Ni2GaBi2 in P-3m1, (0001) surface, no spin by r2SCAN meta-GGA -> WF 3.93 eV
LiYS2 in R-3m, P on S's site by the study of a defect (r2SCAN+rVV10, against HSE06's band edges) -> ΔEf of the defect at midgap under optimal growth conditions for its formation 1.40 eV, emission peak energy 1.12 eV, classical carrier capture barrier ΔEb 0.52 eV
Si: silicon with 1 As, 1 F and 2 H added, and 2 Si removed, structure 132d6e by PBEsol -> E − E_start -0.37 eV
Na3Al2P3O12 in #15 by NEVPT2 -> Cr³⁺ ⁴T2 band energy 2.00 eV, Cr(III) ⁴T1(F) vertical excitation energy 3.01 eV
BeCN2 in #57, (001) facet by r2SCAN+rVV10 -> surface energy per unit area 0.21 J/m^2
Al2Ti3N2 in #166, (10-17) facet by r2SCAN+rVV10 -> WF 3.63 eV
Ca3Co2Al4Si7 in P-3m1 by r2SCAN meta-GGA -> calculated density 3.06 g/cm^3, atomization energy per atom 4.31 eV per atom, N(EF) 0.258 per eV per atom
Pt2BaRaP2 in #164, (10-12) facet by r2SCAN meta-GGA -> WF 2.99 eV
SiO2: α-quartz with 1 B, 1 Na and 1 H added, and 1 O removed, in charge state +2, structure c1132b by PBEsol -> E − E_start -2.41 eV
NaAs4O6I in #191 by HSE06 hybrid DFT -> calculated band gap Eg 3.59 eV
CaSrNa2As2 in #129, (001) facet by r2SCAN+rVV10 -> E_vac − E_VBM (slab's XC functional) 2.29 eV, electron affinity (EA) from the exchange-correlation functional used for the slab 0.97 eV
Au2PdSm in #139 by r2SCAN meta-GGA -> calculated density 13.89 g/cm^3, N(EF) 0.421 per eV per atom